Computed values

With r2SCAN+rVV10, we obtain for Cr3C2 (001) (Pnma)/SrIn2P2 (0001) (P63/mmc) a shortest distance across of 2.61 Å and an interface dipole of 0.25 eV.
Calculations on Ti9Se2 (010) (Pbam)/LiNbO2 (0001) (P63/mmc) with r2SCAN+rVV10 yield a shortest distance across of 2.62 Å and an interface dipole of 2.49 eV.
Calculations on Pm-3m FeCo(110) on P-3m1 La2O3(01-11) with r2SCAN+rVV10 yield a shortest distance across of 1.91 Å and an interface dipole of 2.21 eV.
Calculations on ZrPtGe (100) (Pnma)/SiO2 (001) (P41212) with r2SCAN+rVV10 yield a shortest distance across of 1.96 Å.
Calculations on Fm-3m LaS(100) on Pnma CuSbS2(001) with r2SCAN+rVV10 yield a shortest distance across of 2.78 Å and an interface dipole of -3.12 eV.
With r2SCAN+rVV10, we obtain for Fm-3m HfN(100) on I-42d SiO2(110) a shortest distance across of 2.00 Å and an interface dipole of -1.84 eV.
Calculations on Pbcn FeAl3Si2(001) on Fm-3m BaO(100) with r2SCAN+rVV10 yield a shortest distance across of 1.75 Å and an interface dipole of 2.61 eV.
With r2SCAN+rVV10, we obtain for TiTc (110) (Pm-3m)/La2Zr2O7 (110) (Fd-3m) a shortest distance across of 1.98 Å and an interface dipole of 1.86 eV.
With r2SCAN+rVV10, we obtain for P63/mmc AlTi4N3(0001) on Cmc21 Ge2ON2(100) a shortest distance across of 1.95 Å and an interface dipole of -2.55 eV.
With r2SCAN+rVV10, we obtain for TiAl (110) (P4/mmm)/TaN (11-20) (P-62m) a shortest distance across of 1.92 Å.
With r2SCAN+rVV10, we obtain for Nb3Te4 (10-10) (P63/m)/Ba3W2O9 (11-20) (R-3c) a shortest distance across of 1.83 Å and an interface dipole of 2.60 eV.
With r2SCAN+rVV10, we obtain for CoB (110) (Pnma)/Ca2V2O7 (001) (P-1) a shortest distance across of 1.38 Å and an interface dipole of -0.17 eV.